{"compound": "Ag2ZnSnS4", "space_group": "I-42m", "system": "+1.5% biaxial strain in the (001) plane, other dimensions held", "method": "CAM-B3LYP", "remark": "without LO-TO splitting", "highest phonon wavenumber at q = 0 (without LO–TO splitting) [cm-1]": 338}
{"compound": "BaSnTe", "space_group": "P-6m2", "method": "DFT (PBEsol)", "in-plane ρλ product [10⁻¹⁶ Ω m²]": 19.57, "ρλ product along [001] [10⁻¹⁶ Ω m²]": 16.75}
{"compound": "Mg3HgS4", "space_group": "P-43m", "system": "+1% biaxial strain in the (110) plane", "method": "DFT (r2SCAN)", "mean atomic volume [Å3/atom]": 23.7}
{"compound": "Ba₂ScTaO₆", "space_group": "I4/mmm", "system": "lattice parameters set to Ba₂YTaO₆ values", "method": "G0W0+BSE", "ground-state direct-exciton binding energy [eV]": 0.483, "RI at 589 nm (incl. excitons)": 2.195}